Calculated properties

Calculations on a neutral Mg-on-La antisite in Mg4LaCu [P-62m] (54-atom cell) with r2SCAN+SOC yield a DOS near EF (about ±0.4 eV) of 0.576 states/eV per atom. Calculations on hexagonal W3Ta2C5 [P-6m2] with DFT-HSE06 yield a DOS near EF (about ±0.4 eV) of 0.324 states/eV per atom. Calculations on Mg3AgCu2 [P4/mmm] with r2SCAN-L yield a DOS near EF (about ±0.4 eV) of 0.301 states/eV per atom. With DFT-HSE06, we obtain for S substituting for B in orthorhombic AlMoB4 [Immm] (1 in 16) a DOS near EF (about ±0.4 eV) of 0.178 states/eV per atom.